DFT results

Ni5Ag3In4 (P3m1, #156) | MACE-MPA-0 (machine-learned potential) | lowest ω_opt(Γ) (< 0 if imaginary): 34.65 cm⁻¹
Ca2AgBiSe4 (P2/m, #10) | PET-MAD-S 1.6 (machine-learned potential) | lowest ω_opt(Γ) (< 0 if imaginary): 39.01 cm⁻¹
Cs3AsO4 (Imm2) | MACE-MPA-0+D3(BJ) (machine-learned potential) | lowest ω_opt(Γ) (< 0 if imaginary): 52.14 cm⁻¹
germanium carbide (P3m1, #156) | GFN1-xTB (tight binding) | lowest ω_opt(Γ) (< 0 if imaginary): 87.41 cm⁻¹
Ni3Au2AgIn2 (Amm2, #38) | PET-OMat-S (machine-learned potential) | lowest ω_opt(Γ) (< 0 if imaginary): 61.30 cm⁻¹
TaNiGa (Cmcm) | SevenNet-l3i5 (machine-learned potential) | lowest ω_opt(Γ) (< 0 if imaginary): 60.62 cm⁻¹
GaNbF8 (Cmmm, #65) | PBEsol | lowest ω_opt(Γ) (< 0 if imaginary): 35.92 cm⁻¹ | average high-frequency dielectric constant: 2.543 | orientationally averaged refractive index in the long-wavelength limit: 1.595
SrScNi2Ga2 (P-3m1, #164) | SevenNet-l3i5 (machine-learned potential) | lowest ω_opt(Γ) (< 0 if imaginary): 63.64 cm⁻¹
KBiF6 (R-3) | HSE06 | lowest ω_opt(Γ) (< 0 if imaginary): 60.12 cm⁻¹
Sc2CoIn (P4/mmm) | r2SCAN | lowest ω_opt(Γ) (< 0 if imaginary): 121.4 cm⁻¹
Zn7Ni (Fm-3m, #225) | PBEsol | lowest ω_opt(Γ) (< 0 if imaginary): 103.6 cm⁻¹
Y3Co2Sn3 (C2/m, #12) | MACE-MPA-0 (machine-learned potential) | lowest ω_opt(Γ) (< 0 if imaginary): 57.32 cm⁻¹
CrBiO3 (Pm-3m) | PBEsol (remark: not the ground state) | lowest ω_opt(Γ) (< 0 if imaginary): -187.7 cm⁻¹
wurtzite copper hydride | PBEsol | lowest ω_opt(Γ) (< 0 if imaginary): 93.38 cm⁻¹
Al8P2As4BiSb (I-42m) | PET-OMat-S (machine-learned potential) | lowest ω_opt(Γ) (< 0 if imaginary): 55.61 cm⁻¹
Ir2HgGa (Fm-3m, #225) | PBEsol | lowest ω_opt(Γ) (< 0 if imaginary): 101.8 cm⁻¹
BaZnHgGa2 (Imm2, #44) | PET-OMAD-S (machine-learned potential) | lowest ω_opt(Γ) (< 0 if imaginary): 48.34 cm⁻¹
SnSi5Ge6 (P3m1) | PET-OMat-S (machine-learned potential) | lowest ω_opt(Γ) (< 0 if imaginary): 38.88 cm⁻¹
ScSbSe3, two-dimensional crystal, strained +1.6% along both in-plane axes | r2SCAN | lowest ω_opt(Γ) (< 0 if imaginary): 51.35 cm⁻¹
Pd2Ni2GeSi (P4mm, #99) | PET-OMat-S (machine-learned potential) | lowest ω_opt(Γ) (< 0 if imaginary): 108.0 cm⁻¹
Y3Ni2ZnAl3 (P-62m) | SevenNet-0 (machine-learned potential) | lowest ω_opt(Γ) (< 0 if imaginary): 92.87 cm⁻¹
C4H6O2Se2 (P-1, #2), same cell size and shape as C4H6O2S2 | r²SCAN+D3(BJ) | lowest ω_opt(Γ) (< 0 if imaginary): 50.52 cm⁻¹
RhCo2CuAl4 (R-3m) | PET-OMat-S (machine-learned potential) | lowest ω_opt(Γ) (< 0 if imaginary): 103.3 cm⁻¹
VHf2NbO8 (Cmm2, #35) | PET-OMat-S (machine-learned potential) | lowest ω_opt(Γ) (< 0 if imaginary): 64.01 cm⁻¹
Ta2Cd (I4/mmm, #139) | HSE06 | lowest ω_opt(Γ) (< 0 if imaginary): 140.9 cm⁻¹
TiAlBr6 (R-3) | PBEsol | lowest ω_opt(Γ) (< 0 if imaginary): 68.44 cm⁻¹
LuInCr2O8 (P-3m1) | optB88-vdW | lowest ω_opt(Γ) (< 0 if imaginary): -54.10 cm⁻¹
Ir4HgGa3 (P4/mmm) | PET-MAD-S 1.6 (machine-learned potential) | lowest ω_opt(Γ) (< 0 if imaginary): 65.31 cm⁻¹
Fe3PdNi12 (P4/mmm, #123) | EAM (force field) | lowest ω_opt(Γ) (< 0 if imaginary): 79.49 cm⁻¹
MnFe3 (P2/m, #10) | MEAM (force field) | lowest ω_opt(Γ) (< 0 if imaginary): 112.6 cm⁻¹
MoWO6 (P4mm, #99), -3% (001) biaxial strain, out-of-plane dimension fixed | r2SCAN | lowest ω_opt(Γ) (< 0 if imaginary): -185.3 cm⁻¹
Mn3Pt2Fe3 (R-3m, #166) | MACE-MPA-0 (machine-learned potential) (remark: not the ground state) | lowest ω_opt(Γ) (< 0 if imaginary): 62.93 cm⁻¹